When an O atom (bonded to 1 Si at 1.69 Å, 1 Zr at 2.09 Å and 1 Hf at 2.10 Å; 0.1 Å into the orthorhombic Hf0.5Zr0.5O2 from the interface) in a stack of orthorhombic Hf0.5Zr0.5O2(100) on amorphous SiO2 is calculated with r2SCAN ΔSCF on HSE06 geometries (remark: atoms' shifts narrowly missed their lab check; one small model of the interface; the alloy is an ordered stand-in), the ΔEB(O 1s) relative to the average in the orthorhombic Hf0.5Zr0.5O2 interior is 0.75 eV. We ran PBEsol ΔSCF on r2SCAN+rVV10 geometries on an O atom (bonded to O, and to N of the surface) of intact adsorbed O2 on clean (0001) surface of β-Si3N4 (coverage 0.67 per nm²) (remark: not checked against measurements; the surface is metastable, as it has a lower form; at best metastable, as a reacted form is lower; less sure, as electrons probably drifted into a level that the hole pulls down) and found that its O 1s binding energy shift relative to O bonded to 2 H in gas-phase H2O is -0.25 eV. We ran r2SCAN ΔSCF on an O atom (neighbours Ga at 1.77 Å (which has 4 O), Zn at 1.96 Å (4 O), Zn at 1.99 Å (4 O); 3.01 Å from the defect) at an O vacancy holding one H (charge -1; as H on metal; the missing O was bonded to 2 Ga and 1 Zn; nearest metals Ga at 1.8 Å, Zn at 2.0 Å, Ga at 2.8 Å, Zn at 3.1 Å and Zn at 3.6 Å) in underdense amorphous InGaZnO4 of density 5.24 g/cm³ (remark: not checked against measurements; a learned potential made the glass; it may ionize in a larger cell; metals trap two of the electrons, and in HSE06 such forms are almost never as stable as charge +1; without the cell's charged background, about 0.2 eV higher per unit of positive charge) and found that its ΔEB(O 1s) with respect to the pristine-film O average is -0.04 eV. We ran LAK ΔSCF on r2SCAN geometries on an O atom (neighbours Zn at 1.92 Å (which has 4 O), Ga at 1.94 Å (5 O), In at 2.19 Å (5 O), In at 2.35 Å (6 O); 3.21 Å from the defect) at an O vacancy (charge +2; the missing O was bonded to 1 Ga and 2 Zn; nearest metals Zn at 2.4 Å, Ga at 2.5 Å, Zn at 2.7 Å, Zn at 3.0 Å and Zn at 3.4 Å) in amorphous oxide with a metal composition of In:Ga:Zn = 5:1:3 (remark: not checked against measurements; a learned potential made the glass; includes a lasting rearrangement of the glass; without the cell's charged background, about 0.2 eV higher per unit of positive charge) and found that its ΔEB(O 1s) with respect to the pristine-film O average is 0.28 eV.